Formula, Space group, Method, Result
MgZr2Ga, P4/mmm, r2SCAN meta-GGA, Zr NQCC (absolute value) 16.3 MHz; highest ν_NQR(Zr) 4.77 MHz; V_zz(Ga) -4.10 ×10²¹ V/m²; Ga quadrupolar asymmetry parameter η_Q 0.00; Ga NQCC (absolute value) 17.0 MHz; highest ν_NQR(Ga) 8.49 MHz
H8 Hf1 K2 Sr1, "I-4, no. 82", r2SCAN meta-GGA, Hf NQCC (absolute value) 1711 MHz; highest ν_NQR(Hf) 367 MHz
As2 La1 Li3, "P-3m1, no. 164", r2SCAN meta-GGA, As NQCC (absolute value) 7.37 MHz; highest ν_NQR(As) 3.69 MHz
Cl2 I2 Rb2 Sr1, "I4/mmm, no. 139", r2SCAN+rVV10, Sr NQCC (absolute value) 24.8 MHz; highest ν_NQR(Sr) 4.13 MHz; V_zz(I) 2.72 ×10²¹ V/m²; I quadrupolar asymmetry parameter η_Q 0.00; I NQCC (absolute value) 45.2 MHz; highest ν_NQR(I) 13.6 MHz
Ba2 In1 Pd2, "C2/c, no. 15", r2SCAN meta-GGA, Pd NQCC (absolute value) 176 MHz; highest ν_NQR(Pd) 51.0 MHz; V_zz(In) -3.56 ×10²¹ V/m²; In quadrupolar asymmetry parameter η_Q 0.08; In NQCC (absolute value) 66.4 MHz; highest ν_NQR(In) 11.1 MHz
Ga1 Hf1 Rh1 Sc1, "P4mm, no. 99", r2SCAN meta-GGA, Hf NQCC (absolute value) 333 MHz; highest ν_NQR(Hf) 71.3 MHz; V_zz(Rh) -3.80 ×10²¹ V/m²; Rh quadrupolar asymmetry parameter η_Q 0.00; V_zz(Ga) -0.17 ×10²¹ V/m²; Ga quadrupolar asymmetry parameter η_Q 0.00
Rb2Pu2TiSe6, C2/m, r2SCAN+rVV10, Ti NQCC (absolute value) 5.80 MHz; highest ν_NQR(Ti) 1.13 MHz
Ba2 Ge3 Mg1 Zn4, "P-4m2, no. 115", r2SCAN meta-GGA, Mg NQCC (absolute value) 8.24 MHz; highest ν_NQR(Mg) 2.47 MHz
Au8 Ga2 Mn1, "P-1, no. 2", r2SCAN meta-GGA, Ga NQCC (absolute value) 10.8 MHz; highest ν_NQR(Ga) 5.97 MHz
C15H11I2MnN3, "C2/c, no. 15", r2SCAN+rVV10, I NQCC (absolute value) 338 MHz; highest ν_NQR(I) 100 MHz
N1 O1 Ti2, "P4/mmm, no. 123", r2SCAN meta-GGA, N NQCC (absolute value) 0.029 MHz; highest ν_NQR(N) 0.023 MHz
Cs3 O6 Pm1 Sb2, "P-3m1, no. 164", r2SCAN meta-GGA, O NQCC (absolute value) 4.98 MHz; highest ν_NQR(O) 1.49 MHz
manganese titanate, "C2/m, no. 12", r2SCAN+U, Ti NQCC (absolute value) 19.8 MHz; highest ν_NQR(Ti) 4.10 MHz
Br6 Ce1 Cs1 Hg1, "P312, no. 149", r2SCAN+rVV10, Br NQCC (absolute value) 109 MHz; highest ν_NQR(Br) 58.4 MHz
Bi1 O6 Rh1 Ti1, "P312, no. 149", r2SCAN meta-GGA, O NQCC (absolute value) 5.92 MHz; highest ν_NQR(O) 1.59 MHz
Ho1 Na1 Ni1 O6 W1, "P2_1, no. 4", r2SCAN+U, Ni NQCC (absolute value) 4.10 MHz; highest ν_NQR(Ni) 2.17 MHz; V_zz(W) 6.34 ×10²¹ V/m²; W quadrupolar asymmetry parameter η_Q 0.81